## dimerized Si(100) (2×1) with a single F chemisorbed on every dimer atom, one impact of a neutral 25 eV Ar atom, incident along the normal, aimed at a point 0.1 Å from the highest Si atom, on a line that passes 0.59 Å from F 1.5 Å above the top and 0.10 Å from Si at the top, slab at 0 K, depths below the host's highest atom, negative above it
r²SCAN molecular dynamics results
remark: one trajectory, not a mean
slab kinetic energy at 289 fs: 9.44 eV
slab kinetic energy at 415 fs: 6.41 eV

## bare W(100), one impact of a neutral 15 eV He atom, incident along the normal, on a line that passes 1.21 Å from W at the top and 1.58 Å from W at the top, slab at 0 K, depths below the host's highest atom, negative above it
r²SCAN molecular dynamics results
remark: one trajectory, not a mean
slab kinetic energy at 94.7 fs: 1.75 eV

## clean Pt(111) surface, one impact of a neutral 4 eV Xe atom, 45° off normal, 0 K slab, initial line of flight 1.08 and 1.87 Å from two Pt atoms of the top layer, depth z positive into the slab from the outermost host atom
r²SCAN molecular dynamics results
remark: one trajectory, not a mean
slab kinetic energy at 431.1 fs: 0.58 eV